Simulation summary

Gd3GaO (Pm-3m, No. 221), -3.6% [001] uniaxial strain, lateral dimensions fixed / MACE-MPA-0 (machine-learned potential) (remark: not the ground state) / energy relative to the unstrained cell 15.37 meV/atom / uniaxial stress, positive in tension -6.536 GPa
ordered ScAl0.75Ga0.25O3 (P-1, No. 2) / HSE06 / density 4.597 g/cm³ / mean distance to the nearest neighbour 1.927 Å / lattice constant a 4.944 Å / lattice constant b 5.242 Å / lattice constant c 7.283 Å / mean distance from the Sc site to its 8 nearest neighbours 2.279 Å
NbPtIr4 (F-43m, No. 216) / AM05 / volume 15.4 Å³ per atom
Ca3N2 (P63/mmc, No. 194) / r²SCAN / volume 19.1 Å³ per atom